Computed values

Within HSE06 hybrid DFT, a nanosheet of GeSe (+0.75% uniaxial strain along a shortest lattice vector) is found to have an ionization potential of 4.48 eV.